DFT results

Crystal; Case; Functional; Al-N distance (bond to the leaving group) [Å]; Magnitude of the imaginary frequency [cm-1]; Al-Cl distance (forming bond) [Å]; Angle between the forming bond and the bond to the leaving group [degrees]
1st TS of Al-N scission in AlN wet etching (etchant HCl, water solvent, cluster model AlCl₂(H₂O)-NH₂); "3 further explicit waters, etchant at 1 mol/L, its parts already together, a path on which the metal first binds the new group; at this point: Al-Cl forms"; B3LYP-D4/C-PCM; 1.989; 72; 3.013; 79